{"formula": "B5 N4 P1", "sg": "Imm2, no. 44", "xc": "PET-MAD-S 1.6 (machine-learned potential)", "remark": "without LO-TO splitting", "ω_max(Γ) [cm-1]": 1127}
{"formula": "Al4 As1 In1 Sb4", "sg": "I-4, no. 82", "xc": "DFT-PBEsol", "bulk elastic modulus [GPa]": 55}